First-principles data

Formula & Symmetry & Method & Remark & Incompressibility [GPa] \\
\hline
monoclinic MgAs$_{2}$O$_{4}$ & #12 & MACE-MPA-0 (machine-learned potential) & - & 30 \\
tetragonal ordered Ta$_{0.5}$Nb$_{0.5}$Au & #123 & PET-OMat-S (machine-learned potential) & - & 181 \\
orthorhombic ordered GaP$_{0.8}$Sb$_{0.2}$ & #44 & PET-MAD-S 1.6 (machine-learned potential) & - & 71 \\
orthorhombic TiMoSi & #46 & DFT (PBEsol) & - & 201 \\
InGaAl3As5 & Imm2 & PET-OMAD-S (machine-learned potential) & - & 64 \\
tetragonal ordered W$_{1.5}$Mo$_{1.5}$Al & #115 & DFT (PBEsol) & - & 247 \\
MgPb2I6 & C2/m & rVV10 & - & 17 \\
trigonal SnCdS$_{2}$ & #164 & PET-MAD-S 1.6 (machine-learned potential) & - & 64 \\
tetragonal ordered Hf$_{1.5}$Ti$_{0.5}$Rh & #123 & DFT (PBEsol) & - & 159 \\
rhombohedral Ti$_{3}$Bi$_{2}$ & #166 & DFT (PBEsol) & - & 90 \\
tetragonal MgZrAg & #129 & PET-OMat-S (machine-learned potential) & - & 65 \\
B3AlP2Sb2 & P3m1 & hybrid DFT (HSE06) & - & 111 \\
trigonal Ta$_{2}$NbRh$_{9}$ & #164 & hybrid DFT (HSE06) & - & 295 \\
trigonal BaCoSiO$_{6}$ & #149 & hybrid DFT (HSE06) & not the ground state & 116 \\
monoclinic MgCdZnTe$_{3}$ & #8 & PET-OMAD-S (machine-learned potential) & - & 40 \\
rhombohedral Ta$_{2}$Cr$_{3}$Mn & #166 & DFT (PBEsol) & - & 265 \\